DFT results

At the DFT-PBE level, La3Y (Pm-3m) shows a magnetic moment per atom of 0.00 Bohr magnetons per atom.